First-principles data

According to r²SCAN, cubic InLi4F7 in F-43m has a V/N of 12.7 Å³ per atom.